Calculated properties

LuLiO2 [P6_3/mmc]
functional: mBEEF
E_f: -3.1 eV per atom

Sc3S4 [I4/mmm]
functional: vdW-DF2
E_f: -2.2 eV per atom